an intermediate of the gas-phase ligand exchange Ni(acac)2 + AlH3 → NiH(acac) + AlH2(acac), triplet, with both the old and the new bonds; acac: acetylacetonate by PW6B95-D3(BJ)//ωB97X-D3(BJ) (remark: not checked against measurements; a ground state's spin is unsure) => enthalpy relative to the separated reactants at 298 K -151.0 kJ mol⁻¹
complex formed between WOF₄ and CH₃ prior to the gas-phase abstraction yielding WOF₃ and CH₃F, multiplicity = 2 by r2SCAN-D4//ωB97X-D3(BJ) (remark: not checked against measurements; strong spin-orbit coupling is left out) => enthalpy relative to the separated reactants at 298 K -27.5 kJ mol⁻¹
the reactant complex of the gas-phase reaction Al(CH3CH(CH3)O)(CH3)2 + Si(OH)(CH3)(OSiH3)2 → Al(OSi(CH3)(OSiH3)2)(CH3)2 + CH3CH(CH3)OH, singlet; second reactant: a molecular model of a silanol beside a methyl; surface modeled: a low-k organosilicate by PBE0-D3(BJ)//ωB97X-D3(BJ) (remark: not checked against measurements) => enthalpy relative to the separated reactants at 298 K -100.4 kJ mol⁻¹
reactant complex of the gas-phase reaction Ru(tmm)(CO)2 + C6H5OH → RuH(OC6H5)(tmm)(CO)2, singlet; second reactant: a molecular model of a phenolic hydroxyl; surface modeled: an oxidised carbon mask, or a resist; tmm: trimethylenemethane by ωB97M-V//ωB97X-D3(BJ) (remark: not checked against measurements) => enthalpy relative to the separated reactants at 298 K -84.1 kJ mol⁻¹
intermediate of the gas-phase ligand exchange Rh(C2H4)2(acac) + Al(CH3)3 → Rh(C2H4)2(CH3) + Al(acac)(CH3)2, singlet, with both the old and the new bonds; acac: acetylacetonate by r2SCAN-D4//ωB97X-D3(BJ) (remark: not checked against measurements) => enthalpy relative to the separated reactants at 298 K -70.5 kJ mol⁻¹
pre-reactive complex for the oxidative addition reaction CuCl + HCl → CuHCl₂ in the gas phase, S = 0 by r2SCAN-D4//ωB97X-D3(BJ) (remark: not checked against measurements) => enthalpy relative to the separated reactants at 298 K -98.9 kJ mol⁻¹
the product complex of the gas-phase ligand exchange ZrCl4 + AlI3 → ZrCl3I + AlClI2, singlet by ωB97M-V//ωB97X-D3(BJ) (remark: not checked against measurements) => enthalpy relative to the separated reactants at 298 K -87.0 kJ mol⁻¹
reactant complex of the gas-phase ligand exchange Nb((CH3)3CN)(N(CH3)2)3 + AlCl3 → Nb((CH3)3CN)(N(CH3)2)2Cl + Al(N(CH3)2)Cl2, S = 0 by r2SCAN-D4//ωB97X-D3(BJ) (remark: not checked against measurements) => enthalpy relative to the separated reactants at 298 K -194.4 kJ mol⁻¹